DFT results

Compound	Space group	Case	Functional	Result
cesium tribromogermanate	P2<sub>1</sub>2<sub>1</sub>2<sub>1</sub>	-	HSE06+D3	enthalpy of formation -1.21 eV atom⁻¹
Li<sub>11</sub>CuMo<sub>6</sub>O<sub>24</sub>	P1	-	DD-r²SCANH with spin-orbit coupling	DD-r2SCANH minimum direct gap minus fundamental gap 0.00 eV
CaTiAl4	P4/nmm	-	DFT (r2SCAN)	D<sub>calc</sub> 2.59 g/cm³; ΔE vs. competing phases 179 meV per atom; atomization energy per atom 3.76 eV atom⁻¹; Fermi-level density of states 0.74 per eV per atom
MnRu<sub>2</sub>Ga<sub>3</sub>	P4/nmm	-	DFT (r2SCAN)	D<sub>calc</sub> 9.44 g/cm³; ΔE vs. competing phases 53 meV per atom; atomization energy per atom 4.39 eV atom⁻¹; Fermi-level density of states 0.28 per eV per atom
TiTaNbMo<sub>2</sub>Tc<sub>2</sub>	Cmmm	-	DFT (r2SCAN)	enthalpy of formation -0.40 eV atom⁻¹
Li<sub>2</sub>In<sub>2</sub>GeSe<sub>6</sub>	Cc	-	r²SCAN+rVV10	enthalpy of formation -0.82 eV atom⁻¹
SrBi2Se4	Imma	-	r²SCAN+rVV10	cell volume per atom 31.0 Å3/atom
LiCuCdGeS4	I-4	-	DFT (r2SCAN)	electron–phonon contribution to dE_g/dT near 300 K (r2SCAN phonons, no thermal expansion) -0.453 meV/K
Ag<sub>7</sub>ZnGa<sub>7</sub>MoTe<sub>4</sub>S<sub>12</sub>	P1	-	DFT (r2SCAN)	highest magnetic moment on any atom 2.48 Bohr magnetons; μ_0M_s 0.00 T; energy gain of the FM state over the most stable alternative spin configuration -5 meV per magnetic atom
MgNbO<sub>3</sub>	P-3c1	(01-14)-oriented surface	DFT (r2SCAN)	surface energy γ 1.60 J m⁻²
TaNbO<sub>2</sub>NF<sub>3</sub>	Pnma	-	r²SCAN+rVV10	net spin moment 0.00 Bohr magnetons per atom
CoBe<sub>2</sub>	Cmmm	-	DFT (r2SCAN)	bulk modulus B<sub>0</sub> 154 GPa